DFT results

crystal; functional; remark; ρ₀λ product along a (constant mean free path approximation) [×10⁻¹⁶ Ω m²]; ρ₀λ product along c (constant mean free path approximation) [×10⁻¹⁶ Ω m²]; ρλ averaged over directions at constant λ [×10⁻¹⁶ Ω m²]
C14 Laves phase LuOs2; PBEsol; not checked against measurements; 15.2; 6.14; 10.2